According to transition-state theory on r2SCAN+rVV10 (no better than guessing on published processes), the initial uptake of RuO4 with no inhibitor on bare Ru(0001) versus α-cristobalite SiO2(101) with 4.9 OCH3 per nm² (precursor pressure of 10 Pa) (remark: this method missed its lab check on sticking probabilities; first steps on ideal surfaces, not a film's selectivity; this approach missed its lab check on selectivity; uptake on Ru(0001) may be too high) has a log10 of the uptake rate on Ru(0001) over that on methoxylated cristobalite (150 °C) of 9.3, a log10 of the uptake rate on Ru(0001) over that on methoxylated cristobalite (250 °C) of 8.4 and a log10 of the uptake rate on Ru(0001) over that on methoxylated cristobalite (350 °C) of 7.7.